First-principles data

r²SCAN+rVV10 gives an F atom (bonded to Xe, and to Si of the surface) of intact adsorbed XeF2 on dehydrated amorphous SiO₂ with strained, exposed Si sites and 1.4 free OH/nm² (adsorbed at a surface density of 0.69 × 10¹⁴ per cm²) (remark: one small patch, and a learned potential made the glass; the surface is metastable, as it has a lower form; at best metastable, as a reacted form is lower) a bond length d(F-Xe) of 2.20 angstrom, a F–Si bond length to the surface of 1.78 angstrom and a vertical distance above the highest heavy atom of the adsorbate-free surface of 0.0 angstrom.

r²SCAN+rVV10 predicts that the reaction O-H* + ZrCp(NMe2)3 → O-Zr(C5H5)(NMe2)2* + HNMe2 (first ligand exchange) on hydroxylated α-Al₂O₃(0001) surface (15.3 bridging OH nm⁻²) (cell cross-section 1.37 nm² parallel to the surface) has a zero-point energy correction to the activation energy from the adsorbed state of -0.13 eV, a change in the transition-state energy on including ZPE, versus separated reactants of -0.11 eV, a zero-point energy correction to the adsorption energy before reaction of 0.01 eV and a ZPE contribution to the overall reaction energy, with reactants and products both at infinite separation of -0.04 eV.

scalar-relativistic PBE0 gives an isolated pair of neutral Rb and Sr atoms (lowest electronic state found, relative to the separate atoms) (remark: not checked against measurements) a pair potential V(r) at r = 3.5 Å of 0.297 eV, a pair potential V(r) at r = 3.75 Å of 0.055 eV and a pair potential V(r) at r = 4 Å of -0.088 eV.

r²SCAN+rVV10//rev-vdW-DF2 predicts that HN(CH₃)₂* ⟶ N(CH₃)₂* + H* at the Al-terminated (110) facet of γ-phase TiAl (remark: the same calculation in rev-vdW-DF2 missed its lab check; the slab's lower magnetic state isn't used) has a forward barrier Ea,fwd, referenced to the adsorbed reactant of 1.19 eV and a transition-state energy relative to the gas-phase reactant of -0.07 eV.

PBEsol on r²SCAN geometries predicts that an extra Al atom in amorphous MgSiO3 (charge 0, mean over cells) (remark: not checked against measurements; a learned potential made the glass; charge or spin leaves the guest in some cells; may be too low, as a lower state was found) has an Em (10 Å, from lowest-energy site) of 3.40 eV.

scalar-relativistic CCSD(T) gives a pair of neutral K and Pd atoms in vacuum (CM-frame energies, classical scattering off the repulsive wall of the lowest electronic state found) (remark: not checked against measurements) a diffusion cross-section Q⁽¹⁾ at E = 100 eV of 3.91 Å², a diffusion cross-section Q⁽¹⁾ at E = 300 eV of 2.43 Å², a diffusion cross-section Q⁽¹⁾ at E = 1000 eV of 1.33 Å² and a diffusion cross-section Q⁽¹⁾ at E = 3000 eV of 0.657 Å².

B2GP-PLYP-D3(BJ)//ωB97X-D3(BJ) predicts that gaseous BaI (name: barium monoiodide) (remark: not checked against measurements; the neutral has a lower form; probably a little low, as the bonds to iodine come out too short) has a vertical first electron affinity of 0.94 eV.

HSE06 on r²SCAN geometries predicts that an O atom (bonded to 2 In, 1 Ga and 1 Zn; 3.58 Å from the defect) at an O vacancy (charge 0; the missing O was bonded to 1 In, 1 Ga and 1 Zn; nearest metals In at 1.8 Å, Zn at 1.9 Å, Ga at 2.3 Å, In at 2.9 Å and In at 3.5 Å) in InGaZnO₄ in the amorphous phase (remark: such values missed their lab check; a learned potential made the glass) has a ¹⁷O quadrupole coupling C_Q (eQV_zz/h) of -2.32 MHz.

r2SCAN meta-GGA predicts that polar Pca2₁ ZrO₂ containing Tm on 12.5% of cation sites together with compensating O-site vacancies on 3.12% of O sites (stress-free, Zr₂₈Tm₄O₆₂ SQS supercell, one configuration) (remark: not checked against measurements; the polar phase is strongly distorted) has a lattice parameter a of 5.269 angstrom, a lattice constant b of 5.116 angstrom and a c-axis length of 5.142 angstrom.

optB88-vdW//rev-vdW-DF2 predicts that MoO₂Br(ads) → MoOBr(ads) + O(ads) on hexagonal MoSi₂(101̄1) (Si termination) (remark: the same calculation in rev-vdW-DF2 missed its lab check; no saddle, as the path falls straight to the products) has a barrier along the proposed path, relative to the adsorbed reactant of 0.84 eV.

PBE0-D3(BJ)//ωB97X-D3(BJ) gives gaseous MoOCl(OH) (name: chloro(hydroxo)oxomolybdenum) (remark: not checked against measurements) an IE_v of 9.00 eV, an adiabatic IP of 8.63 eV, a vertical first electron affinity of 1.31 eV, an EA (adiabatic) of 1.51 eV and a vertical electron detachment energy of the anion of 1.67 eV.

PBEsol ΔSCF on r²SCAN+rVV10 geometries predicts that an O atom (bonded to H and C; donating an H bond to O) of intact adsorbed CF3COOH on (2×2)-O/Ru(0001) (0.25 ML, hcp hollow) (adsorbed at a surface density of 0.99 × 10¹⁴ per cm²) (remark: not checked against measurements) has a ΔBE(O 1s) vs. O bonded to H and C in CF₃COOH(g), bare-surface work function added of -2.84 eV.

HISS gives one N atom replacing one O atom in amorphous In-Ga-Zn oxide (In:Ga:Zn atomic ratio 3:1:1) (averaged over sites) (remark: a learned potential made the glass; not checked against measurements, and a related check on crystals missed; the sites that gave a value needn't be typical) an energy of reaction of ½N₂ with the oxygen vacancy of charge +2 to give a filled site of charge -1 (Fermi level at the bottom of the conduction band, negative if energetically favourable) of 0.17 eV.

r2SCAN meta-GGA gives an In atom (with a share of the trapped electrons; neighbours O at 2.11, 2.13 and 2.17 Å; nearest metal In at 2.80 Å; 3.19 Å from the defect) at an O vacancy holding one H (charge -1; as H on metal; the missing O was bonded to 1 In, 1 Ga and 2 Zn; nearest metals Zn at 1.9 Å, Ga at 1.9 Å, Zn at 2.4 Å, In at 3.2 Å and Ga at 3.4 Å) in amorphous In-Ga-Zn oxide (In:Ga:Zn = 3:1:2) (remark: not checked against measurements; a learned potential made the glass; it may ionize in a larger cell; metals trap two of the electrons, and in HSE06 such forms are almost never as stable as charge +1; without the cell's charged background, about 0.2 eV higher per unit of positive charge; with the core hole its sign may differ) an In 1s binding energy shift in the initial-state approximation, relative to the In mean in the pristine film of 0.40 eV and a change in the atom's initial-state In 1s binding energy on introducing the defect of 0.19 eV.

HSE06 hybrid DFT predicts that an O vacancy near the interface of amorphous Al2O3 on amorphous SiO2 (0.9 Å into the amorphous SiO2 from interface 1, total charge 0, reaction: Si-Si + H2 → Si-H + H-Si) (remark: one path at one site in one model; not checked against measurements) has an EIS relative to neutral site + H₂(g) of 0.05 eV, an ETS − E(site⁰) − E(H₂, gas) of 2.74 eV and a relative energy of the final state (zero: separated neutral site and H₂ gas molecule) of 0.91 eV.

ωB97M(2)//PBE0-D3(BJ) gives the gas-phase reaction In(OEt)3 + H2O → In(OH)(OEt)2 + EtOH (remark: not checked against measurements; the saddle lies below the separated products; the reactants first form a complex; the barrier from the reactants' complex may be much higher) an enthalpy of activation at 298 K (one step, relative to separated reactants) of -51.0 kJ mol⁻¹.